{"compound": "Ag2InGaSe4", "space_group": "I-4", "system": "neutral silver monovacancy", "method": "r2SCAN meta-GGA", "ΔM_tot per vacancy [Bohr magnetons]": 0.00}
{"compound": "Sr4PdZn3", "space_group": "Pmm2", "system": "neutral zinc monovacancy", "method": "r2SCAN meta-GGA", "ΔM_tot per vacancy [Bohr magnetons]": 1}
{"compound": "MgHg3S4", "space_group": "I-42m", "system": "neutral sulfur monovacancy", "method": "r2SCAN+rVV10", "ΔM_tot per vacancy [Bohr magnetons]": 0.00}
{"compound": "Pb3Fe2Te2O12", "space_group": "Cc", "system": "neutral tellurium monovacancy", "method": "r2SCAN+U", "ΔM_tot per vacancy [Bohr magnetons]": 0.00}
{"compound": "perrierite-type Sr4Ti5Si4O22", "space_group": "C2/m", "system": "neutral oxygen monovacancy", "method": "r2SCAN+U", "ΔM_tot per vacancy [Bohr magnetons]": 0.00}
{"compound": "LaBN2", "space_group": "P-1", "system": "neutral nitrogen monovacancy", "method": "r2SCAN meta-GGA", "ΔM_tot per vacancy [Bohr magnetons]": 1}
{"compound": "hexagonal Rb2MnF6", "system": "neutral manganese monovacancy", "method": "r2SCAN+U", "ΔM_tot per vacancy [Bohr magnetons]": -1}
{"compound": "CsCl-type PdAl", "system": "neutral palladium monovacancy", "method": "DFT (PBEsol)", "ΔM_tot per vacancy [Bohr magnetons]": 0.00}